Simulation summary

| formula | symmetry | system | functional | volume that one added Ag atom takes up [Å³] | change of the cell's net moment with one Ag atom added [μB] |
|---|---|---|---|---|---|
| CdMg3Te4 | P-4m2 | silver interstitial | r2SCAN+rVV10 | 13.4 | 0.00 |